First-principles data

Crystal  Case  Theory  Remark  Result
amorphous hydrogenated silicon with 10 at.% hydrogen content (simulated as H12Si108)  one HF molecule, at one cell's lowest site, centred 2.22 Å from the nearest atom of the undisturbed glass, closest contact H to H 1.47 Å  r2SCAN+rVV10  not checked against measurements; a learned potential made the glass; for the intact gas, which may also react with the glass  energy of solution from the gas phase (negative if energetically favourable) -0.32 eV; ΔZPE of dissolution 0.04 eV
organosilica glass (SiCOH) with equimolar CH3 and Si (model composition Si22C22O33H66)  one HF molecule, at one cell's lowest site, centred 1.72 Å from the nearest atom of the undisturbed glass, closest contact H to O 1.62 Å  r2SCAN on r2SCAN+rVV10 geometries  not checked against measurements; the glass is a bond-switching model  energy of solution from the gas phase (negative if energetically favourable) -0.40 eV
FSG (SiOF) with 7 at.% F (modeled as Si36F8O68)  one HF molecule, at one cell's lowest site, centred 2.76 Å from the nearest atom of the undisturbed glass, closest contact H to O 1.72 Å  r2SCAN on r2SCAN+rVV10 geometries  not checked against measurements; the glass is a bond-switching model  energy of solution from the gas phase (negative if energetically favourable) -0.39 eV
amorphous SiBCN with 8% H (modelled as Si28B24N54C8H10)  one H2 molecule, at one cell's lowest site, centred 3.01 Å from the nearest atom of the undisturbed glass, closest contact H to N 2.64 Å  r2SCAN on r2SCAN+rVV10 geometries  not checked against measurements; the glass is a bond-switching model; for the intact gas, which may also react with the glass  energy of solution from the gas phase (negative if energetically favourable) -0.08 eV